First-principles data

Formula  Space group  Case  Functional  Remark  Result
YCo3Ir2  P6/mmm, #191  -  DFT-LDA  -  net spin moment 0.72 μ_B/atom
cubic BaNbO3  -  calcium incorporated on the barium sublattice, sublattice concentration 1/8  HSE06 hybrid DFT  doubtful  D(E) averaged from about 0.4 eV below to about 0.4 eV above E_F 0.246 states/eV per atom